DFT-r2SCAN gives RuGaAl (space group P4/nmm) a D_calc of 7.91 g/cc, an energy above the convex hull of competing phases of 48 meV/atom, an E_coh of 4.80 eV atom⁻¹ and a Fermi-level density of states of 0.07 per eV per atom. r²SCAN+rVV10 gives orthorhombic PdTe4 (space group Pmna) a magnetic moment per atom of 0.00 Bohr magnetons per atom. DFT-HSE06 predicts that orthorhombic Ba4Pd2HfO8 (space group Immm) has a magnetic moment per atom of 0.00 Bohr magnetons per atom. DFT-HSE06 gives monoclinic La12Nb3ReO28 (space group Pm) (remark: the magnetic order is undecided) a maximum local magnetic moment of 0.86 μ_B and a spontaneous magnetization of 0.04 T. DFT-r2SCAN gives the (0001) surface of trigonal Zr8O2N7 (space group P-3m1) an E_vac − EF of 4.39 eV. DFT-PBEsol predicts that Hf2ZrTa4N8 (space group P2/m) has a shear modulus of 173 GPa and a Young's modulus E of 429 GPa. r²SCAN+rVV10 predicts that the (10-11) surface of Ge3Te2Se (space group P-3m1) (remark: perhaps lowered by a distortion) has a surface energy γ of 0.37 J/m². rev-vdW-DF2 predicts that rhombohedral Zr2AsTe2 (space group R-3m) has a D_calc of 6.62 g/cc, an energy above the convex hull of competing phases of -25 meV/atom and a Fermi-level density of states of 0.40 per eV per atom. DFT-HSE06 gives tetragonal CsGe4BSe10 (space group I-4) a calculated minimum direct band gap of 2.94 eV and a calculated band-gap energy (incl. SOC) of 2.71 eV. In the lab, Cu2ZnGeS4 (I-42m) shows a band gap of 2.25 eV (stannite, 300 K, direct). DFT-r2SCAN gives stannite Cu2ZnGeS4 (space group I-42m) a calculated bandgap energy of 0.77 eV. DFT-r2SCAN gives hexagonal Ru3Sb (space group P6_3/mmc) a maximum local magnetic moment of 0.48 μ_B, a spontaneous magnetization of 0.29 T, an unsigned degree of spin polarisation at EF of 44 % and an energy by which FM order is favored over the best competing order of 8 meV per magnetic atom. DFT-r2SCAN gives the (010) surface of HoWO4Cl (space group C2/m) a surface energy γ of 0.47 J/m².